With PBE0 with 35% exact exchange, we obtain for SrO$_3$ in Aea2 (share: 35) a band gap by PBE0 with 35% exact exchange of 6.45 eV.